Computed values

OH/NH-terminated β-Si<sub>3</sub>N<sub>4</sub>(0001) (6.0 and 6.0 nm⁻², respectively), recoil ejection of H from the surface, kick along the outward normal to the H atom, which has 1 H-N bond to the surface and lies 0.69 Å below the highest atom, 1.50 nm² cell at 0 K, one trajectory after a recoil of 5.403 eV by r²SCAN molecular dynamics => normal kinetic energy of the H atom at 38.53 fs 0.24 eV